Simulation summary

Formula	Symmetry	Case	Method	Remark	Isotropic ¹³C hyperfine coupling constant [MHz]	¹³C anisotropic hyperfine parameter b (A∥ = a + 2b) [MHz]
4H-carborundum	#186	point defect Os_Si, 4H polytype, charge -1, spin 1/2, on the hexagonal site of Si, about Cs symmetry, nucleus: C with 4 Si at 1.88 to 1.90 Å, 4.77 Å from the atom with the most spin	r2SCAN on HSE06 geometries	in a test radical the isotropic part was over 25% off the all-electron value	17.7	0.84